First-principles data

HSE06 on r2SCAN+rVV10 geometries run on perovskite BaTiO3 with 1 V_Ba + 1 V_O per 8 f.u., energetically preferred among sampled configurations, mechanically free (remark: not checked against measurements) finished: energy relative to 0.875 perovskite BaTiO3 + 0.125 rutile TiO2 = 331.6 meV per formula unit